Simulation summary

## La₄SnSe₃(1 0 0) surface (No. 139), film 12.3 angstroms in thickness
DFT-HSE06 results
density of states within about 0.2 eV of the Fermi energy: 0.284 states/eV per atom

## BaPdGe3 (I4mm), (100) surface, 9.1 Å film
TM results
remark: doubtful
density of states within about 0.2 eV of the Fermi energy: 0.407 states/eV per atom

## CaCdPH (No. 186), neutral P vacancy, supercell size: 32 atoms, reference: pure elements
DFT-HSE06 results
remark: doubtful: it includes the strain energy of another functional's geometry
formation energy: 2.6 eV

## VNbO₄ (No. 51)
r2SCAN+SOC results
magnetic moment per atom: 0.3 μ_B/atom

## Sr2GeAsSb (P-1), (010) surface, 14.0 Å film
r2SCAN+D3(BJ)-ATM results
workfunction: 3.2 eV

## Co₃Zn(101̄0) surface (No. 166), film 5.8 angstroms in thickness
DFT-HSE06 results
remark: doubtful: it includes the strain energy of another functional's geometry
surface energy: 1.7 J/m²

## Ca3TaN3 (Cmcm), (001) surface, 12.7 Å film
DFT-HSE06 results
mean nearest-neighbour distance: 2.150 Å
vertical distance between the film's topmost and bottommost nuclei: 10.44 Å
shortest interatomic contact: 1.926 Å

## Pd₈Te(1 0 0) surface (No. 139), film 8.3 angstroms in thickness
r2SCAN+SOC results
calculated VBM–CBM gap: 0.0 eV